DFT results

barium aluminum gallium oxide Ba₂Al₃GaO₈ [P3]
functional: DFT (r2SCAN)
remark: doubtful: the cell and its end members may not have kept one structure
mixing energy relative to BaAl₂O₄ and BaGa₂O₄ in the P6322 structure: 1.681 meV/atom